Calculated properties

ordered Ge0.25Si0.75 (Pmmn), +3% isotropic strain within the (001) plane by MN12-SX => calculated band gap E_g 0.58 eV
Pd4Au (Fmmm) by BEEF-vdW => calculated band gap E_g 0.00 eV
ordered Mg1.5Zn0.5SiO4 (R-3m) by DD-RSH-CAM+SOC => calculated band gap E_g 8.12 eV
ordered Mg0.75Zn0.25O (R-3m), uniaxial strain ε = +1.6% along [1-100] by TASK => calculated band gap E_g 5.17 eV
ordered Sn0.25Si0.125Ge0.625 (Cm) by revM06 => calculated band gap E_g 1.66 eV
BaIrNiAu (R3m) by hybrid DFT (HSE06) => calculated band gap E_g 0.00 eV
In2Al4P5As (P3m1) by r²SCAN+D3(BJ) => calculated band gap E_g 1.55 eV
wurtzite BeTe (P63mc), at a pressure of 1 GPa by mTASK => calculated band gap E_g 3.48 eV; vs experiment: BeTe (F-43m) at ambient pressure: band gap = 2.8 eV (indirect)
TiNi2Al (P63/mmc) by DFT (LDA) => calculated band gap E_g 0.00 eV; vs experiment: TiNi2Al (Heusler, Fm-3m): band gap = 0 eV (a metal, no gap)
W2CuPd3 (Pmm2), with the lattice vectors of W2PtPd3 by DFT (r2SCAN) => calculated band gap E_g 0.00 eV
Rb2AgRhH6 (P-3m1), -4.5% isotropic strain within the (0001) plane by hybrid DFT (HSE06) => calculated band gap E_g 3.43 eV
CdThBr6 (C2/m) by r²SCAN+rVV10 => calculated band gap E_g 3.37 eV
CaCu2Al (P63/mmc) by DFT (r2SCAN) => calculated band gap E_g 0.00 eV
Cs2NaCdF6 (Fm-3m) by DFT (PBEsol) => calculated band gap E_g 0.00 eV
Ta7Mo (Cmmm) by DFT (r2SCAN) => calculated band gap E_g 0.00 eV
NiAuTe (P4/nmm) by hybrid DFT (HSE06) => calculated band gap E_g 0.00 eV